Computed values

At the HSE06 level, HfZrIr4Zn2 (space group P4/mmm) (remark: doubtful) shows a density of states within about 0.4 eV of the Fermi energy of 0.085 states/eV per atom.
At the vdW-DF-cx level, TlAlPo2 (space group I4/mcm) shows a B_0 of 28 GPa.
According to LDA, ScCaB4 (space group P6/mmm, hexagonal) has a density of states within about 0.4 eV of the Fermi energy of 0.257 states/eV per atom.
According to r²SCAN, Y2Ba3O6 (space group I4/mmm, tetragonal) has a formation energy per atom of -3.29 eV per atom.